compound  system  method  instantaneous KE of the primary recoil (t = 2.62 fs) [eV]  instantaneous KE of the primary recoil (t = 3.99 fs) [eV]  instantaneous KE of the primary recoil (t = 5.44 fs) [eV]  instantaneous KE of the primary recoil (t = 8.83 fs) [eV]  instantaneous KE of the primary recoil (t = 13.35 fs) [eV]  instantaneous KE of the primary recoil (t = 19.2 fs) [eV]
Al2O3  struck O lattice atom, corundum, CN = 4 (Al), 190 atoms, 0 K, one run with E_PKA = 24.8 eV, direction [-0.77 -0.23 1 0.05], 53° off a PKA-to-ligand vector, impact parameter b = 0.6 Å to O 2.5 Å ahead  r²SCAN molecular dynamics  22.97  20.71  17.57  10.49  5.48  2.60